We ran PBEsol on Ta₄GaC₃ [P6₃/mmc] and found that its modulus of elasticity in shear is 159 GPa and its Young's modulus is 395 GPa.